First-principles data

| formula | system | functional | remark | intrinsic activation barrier (referenced to the adsorbed reactants) [eV] | transition state energy ETS referenced to the free reactants [eV] | backward barrier from the surface-bound products [eV] |
|---|---|---|---|---|---|---|
| (0001)-oriented α-quartz (SiO2) with 9.7 × 10¹⁴ geminal surface hydroxyls per cm² | etch step (*O)SiCl3 + HCl(g) → *OH + SiCl4(g) (HCl breaking the last Si-O back bond; once the site has reacted with 1 HCl), simulation box with 1.44 nm² in-plane area | r2SCAN+rVV10 | this method missed its lab check on barriers; a higher saddle may lie on the way | 2.23 | 1.85 | 2.30 |